Calculated properties

With DFT (r2SCAN), we obtain for WV2C3 (Cm) (remark: doubtful) a λ_e-ph of 1.282 and an electronic mean free path ℓ at 300 K of 1.212 nm.

Calculations on Al₄N₃As (Pmm2, orthorhombic) (in the unit cell of Ga₄N₃As) with HSE12s yield a near-Fermi-level density of states (DOS, window half-width ≈ 0.2 eV) of 0.077 states/eV per atom.

Calculations on PtRh₂Ru (I4̄m2, tetragonal) (uniaxial strain ∥ [001]: +1%) with DFT (r2SCAN) yield a near-Fermi-level density of states (DOS, window half-width ≈ 0.2 eV) of 1.166 states/eV per atom, a mean Fermi speed of 4.625 10⁵ m/s, an elastic strain energy of 1.347 meV per atom and a σ (uniaxial, tension positive) of 3.235 GPa.

With HISS, we obtain for AlGaAu₂Zr₂ (P6̄m2, hexagonal) a near-Fermi-level density of states (DOS, window half-width ≈ 0.2 eV) of 0.514 states/eV per atom.

With SevenNet-l3i5 (machine-learned potential), we obtain for In₂Pt₃Zr₂ (R3̄m, rhombohedral) an elastic modulus C44 of 10.72 GPa, a ν_H of 0.416, a v_L (polycrystal) of 3.595 km s⁻¹, a v_t (polycrystal) of 1.365 km s⁻¹ and a Debye temperature derived from elastic moduli of 168.3 K.

Calculations on zinc-blende ZnS (F4̄3m, cubic) (-3% [001] uniaxial strain, lateral dimensions fixed) with Stillinger-Weber (force field) yield an elastic strain energy of 6.892 meV per atom and a σ (uniaxial, tension positive) of -4.130 GPa.

Calculations on VZrSe₂Te₂ (P2/m, monoclinic) with r2SCAN+rVV10+SOC yield a near-Fermi-level density of states (DOS, window half-width ≈ 0.2 eV) of 0.341 states/eV per atom, a highest spin magnetic moment among all atomic sites of 1.707 Bohr magnetons and a maximum magnitude of the site-projected orbital moment of 0.016 Bohr magnetons.

Calculations on Al₄InSbAs₄ (R3m, rhombohedral) (+1% (112̄0) biaxial strain) with r2SCAN+rVV10 yield a theoretical band-gap energy of 0.86 eV.

Calculations on YAlWSe6 (P312) with DFT-PBEsol yield a V/N of 23.8 Å³ per atom.

With DFT-PBEsol, we obtain for Cu₂Si (Immm, orthorhombic) a near-Fermi-level density of states (DOS, window half-width ≈ 0.2 eV) of 0.261 states/eV per atom, a mean Fermi speed of 8.709 10⁵ m/s, a G_Hill of 51.50 GPa, a Hill-averaged Young's modulus of 139.0 GPa, a Drude plasma energy ħω_p averaged over directions of 7.441 eV and a bulk resistivity × MFP, directional mean of 8.749 10⁻¹⁶ Ω m².

Calculations on HfAgPO₅ (C2/c, monoclinic) with MACE-MPA-0 (machine-learned potential) yield an E_form of -2.53 eV atom⁻¹.

With r2SCAN+SOC, we obtain for Ga₃PdSc₂ (P3m1, trigonal) an E_form of -0.77 eV atom⁻¹.

With DFT-PBEsol, we obtain for AlCuAgIr (F4̄3m, cubic) an E_form of -0.21 eV atom⁻¹.

With DFT-PBEsol, we obtain for Sn₂MgS₂Se (Immm, orthorhombic) (remark: without LO-TO splitting) a maximum zone-center phonon frequency (no LO-TO splitting) of 214 cm⁻¹.

Calculations on Sn₂RuNiLa (I4̄m2, tetragonal) with DFT-PBEsol yield an elastic modulus C33 of 147.0 GPa, an elastic modulus C44 of 44.21 GPa, a Drude plasma energy ħω_p averaged over directions of 3.547 eV, an intraband plasma frequency ω_p (E ∥ ab) of 2.971 eV, a c-axis Drude plasma frequency of 4.484 eV and a bulk resistivity × MFP, directional mean of 16.61 10⁻¹⁶ Ω m².

With DFT (r2SCAN), we obtain for Zr₃La (P4/mmm, tetragonal) (remark: without LO-TO splitting) a maximum zone-center phonon frequency (no LO-TO splitting) of 186 cm⁻¹.